Simulation summary

gaseous Ge(SiH3)4, name: tetrakis(silyl)germane
functional: CCSD(T)//ωB97X-D3(BJ)
VIE: 9.67 eV

gaseous SiMe2(SiMe3), name: dimethyl(trimethylsilyl)silicon
functional: PBE0-D3(BJ)//ωB97X-D3(BJ)
remark: not checked against measurements
VIE: 6.91 eV
ionization energy (adiabatic): 6.10 eV
electron affinity at the fixed neutral geometry: 0.39 eV
adiabatic electron affinity (AEA): 0.98 eV
vertical detachment energy of the anion: 1.54 eV

gaseous nBuSH, name: 1-butanethiol
functional: PBE0-D3(BJ)//ωB97X-D3(BJ)
VIE: 8.97 eV
ionization energy (adiabatic): 8.73 eV

gaseous Mg(thd)2, name: bis(2,2,6,6-tetramethyl-3,5-heptanedionato)magnesium
functional: r2SCAN-D4//ωB97X-D3(BJ)
remark: not checked against measurements
VIE: 7.67 eV
ionization energy (adiabatic): 7.52 eV
adiabatic electron affinity (AEA): 0.49 eV
vertical detachment energy of the anion: 0.73 eV

gaseous NiCp, name: (cyclopentadienyl)nickel
functional: CCSD(T)//ωB97X-D3(BJ)
VIE: 6.89 eV
ionization energy (adiabatic): 6.93 eV

gaseous GeF4, name: germanium tetrafluoride
functional: ωB97M-V//ωB97X-D3(BJ)
remark: unsure, as CCSD(T) disagrees
VIE: 15.74 eV

gaseous MoCl2(CO), name: carbonyldichloromolybdenum
functional: r2SCAN-D4//ωB97X-D3(BJ)
remark: not checked against measurements; a ground state's spin is unsure
VIE: 8.57 eV
ionization energy (adiabatic): 8.14 eV
electron affinity at the fixed neutral geometry: 2.15 eV
adiabatic electron affinity (AEA): 2.50 eV

gaseous InMe2(NHMe), name: dimethyl(methylamido)indium
functional: PBE0-D3(BJ)//ωB97X-D3(BJ)
remark: not checked against measurements
VIE: 7.83 eV
ionization energy (adiabatic): 7.22 eV
adiabatic electron affinity (AEA): 0.23 eV
vertical detachment energy of the anion: 0.95 eV

gaseous IrCp(CO)(SMe2), name: carbonyl(cyclopentadienyl)(dimethyl sulfide)iridium
functional: r2SCAN-D4//ωB97X-D3(BJ)
remark: not checked against measurements
VIE: 6.50 eV
ionization energy (adiabatic): 6.33 eV

gaseous ClF, name: chlorine monofluoride
functional: CCSD(T)//ωB97X-D3(BJ)
remark: not checked against measurements
VIE: 12.68 eV
ionization energy (adiabatic): 12.58 eV
electron affinity at the fixed neutral geometry: 0.34 eV
adiabatic electron affinity (AEA): 2.24 eV
vertical detachment energy of the anion: 4.08 eV

gaseous Ru(CO)4(NH3), name: amminetetracarbonylruthenium
functional: B2GP-PLYP-D3(BJ)//ωB97X-D3(BJ)
remark: not checked against measurements
VIE: 8.04 eV
ionization energy (adiabatic): 7.09 eV
electron affinity at the fixed neutral geometry: 0.42 eV
adiabatic electron affinity (AEA) with the anion as a loose complex of fragments: 1.25 eV
VDE (anion optimizes to a loose complex of fragments): 2.71 eV

gaseous SnO, name: tin monoxide
functional: B2GP-PLYP-D3(BJ)//ωB97X-D3(BJ)
remark: not checked against measurements
VIE: 10.18 eV
ionization energy (adiabatic): 9.78 eV
electron affinity at the fixed neutral geometry: 0.45 eV
adiabatic electron affinity (AEA): 0.56 eV
vertical detachment energy of the anion: 0.54 eV

gaseous RuHCl2, name: dichlorohydridoruthenium
functional: ωB97M-V//ωB97X-D3(BJ)
remark: not checked against measurements
VIE: 10.17 eV
ionization energy (adiabatic): 9.77 eV
electron affinity at the fixed neutral geometry: 2.50 eV
adiabatic electron affinity (AEA): 2.70 eV
vertical detachment energy of the anion: 2.85 eV

gaseous YCl3(PH3), name: trichloro(phosphine)yttrium
functional: B2GP-PLYP-D3(BJ)//ωB97X-D3(BJ)
remark: not checked against measurements
VIE: 10.82 eV
ionization energy (adiabatic): 9.75 eV
electron affinity at the fixed neutral geometry: 0.28 eV
adiabatic electron affinity (AEA): 0.90 eV
vertical detachment energy of the anion: 1.34 eV

gaseous Cu(NH3), name: amminecopper
functional: B2GP-PLYP-D3(BJ)//ωB97X-D3(BJ)
remark: not checked against measurements
VIE: 5.85 eV
ionization energy (adiabatic): 5.76 eV
electron affinity at the fixed neutral geometry: 0.28 eV

gaseous SbHCl, name: chlorohydridoantimony
functional: ωB97M-V//ωB97X-D3(BJ)
remark: not checked against measurements
VIE: 8.53 eV
ionization energy (adiabatic): 8.47 eV
electron affinity at the fixed neutral geometry: 1.50 eV
adiabatic electron affinity (AEA): 1.64 eV
vertical detachment energy of the anion: 1.71 eV

gaseous GeMeF, name: fluoro(methyl)germanium
functional: B2GP-PLYP-D3(BJ)//ωB97X-D3(BJ)
remark: not checked against measurements
VIE: 9.27 eV
ionization energy (adiabatic): 8.98 eV
electron affinity at the fixed neutral geometry: 0.48 eV
adiabatic electron affinity (AEA): 0.61 eV
vertical detachment energy of the anion: 0.71 eV

gaseous Ta(OH)2, name: dihydroxotantalum
functional: PBE0-D3(BJ)//ωB97X-D3(BJ)
remark: not checked against measurements; a ground state's spin is unsure
VIE: 7.09 eV
ionization energy (adiabatic): 6.86 eV
electron affinity at the fixed neutral geometry: 0.33 eV
adiabatic electron affinity (AEA): 0.44 eV

gaseous CF3OCH3, name: methyl trifluoromethyl ether
functional: PBE0-D3(BJ)//ωB97X-D3(BJ)
VIE: 12.04 eV
ionization energy (adiabatic): 11.18 eV

gaseous Al(OH)2, name: dihydroxoaluminium
functional: B2GP-PLYP-D3(BJ)//ωB97X-D3(BJ)
remark: not checked against measurements
VIE: 8.17 eV
electron affinity at the fixed neutral geometry: 1.06 eV
adiabatic electron affinity (AEA): 1.33 eV
vertical detachment energy of the anion: 1.69 eV

gaseous GeHFCl2, name: dichlorofluorogermane
functional: B2GP-PLYP-D3(BJ)//ωB97X-D3(BJ)
VIE: 12.07 eV

gaseous Al(allyl), name: (allyl)aluminium
functional: PBE0-D3(BJ)//ωB97X-D3(BJ)
remark: not checked against measurements
VIE: 8.01 eV
adiabatic ionization energy (rearranged cation): 7.52 eV

gaseous SeHPh, name: hydrido(phenyl)selenium
functional: PBE0-D3(BJ)//ωB97X-D3(BJ)
remark: not checked against measurements
VIE: 8.04 eV
ionization energy (adiabatic): 7.98 eV

gaseous LuMe2, name: dimethyllutetium
functional: B2GP-PLYP-D3(BJ)//ωB97X-D3(BJ)
remark: not checked against measurements
VIE: 6.00 eV
ionization energy (adiabatic): 5.94 eV
electron affinity at the fixed neutral geometry: 0.87 eV
adiabatic electron affinity (AEA): 0.94 eV
vertical detachment energy of the anion: 0.93 eV